Calculated properties

Within r²SCAN, a neutral S interstitial in MgS (Pmmn) (72-atom supercell) is found to have a maximum host-atom displacement Δr<sub>max</sub> of 0.515 angstrom.
BeRbF<sub>3</sub>(001) surface (P2<sub>1</sub>2<sub>1</sub>2<sub>1</sub>) (12.5 Å slab) was studied in HSE, where its calculated lowest direct band-gap energy E<sub>dir</sub> equals 8.319 eV.
Within PET-OMAD-S (machine-learned potential), CdSr<sub>2</sub>Sb<sub>2</sub> (Cmc2<sub>1</sub>) is found to have an average volume per atom of 32.6 Å3/atom.
Al<sub>3</sub>TiPt (P3m1) was studied in WC, where its density of electronic states g(E) within roughly 0.4 eV on either side of the Fermi level equals 0.648 states/eV per atom.
Within r²SCAN, a neutral Nb vacancy in NbZn2Ga (P4/mmm) (32-atom cell, from the pure elements) is found to have an E<sub>f</sub> of 1.63 eV.
In<sub>4</sub>Cu<sub>5</sub>Ni<sub>3</sub>(10-10) surface (P-3m1) (7.4 Å slab) was studied in vdW-DF3-opt2, where its work function φ equals 4.62 eV.
SmKF<sub>4</sub> (Pnma) was studied in OFR2, where its net magnetization equals 0.83 μ_B/atom.
Within r²SCAN, S substituting for N (next to 2 Ru) in La2RuN3 (Immm) (1 in 15) (remark: doubtful) is found to have a ΔE<sub>sub</sub> of 0.26 eV.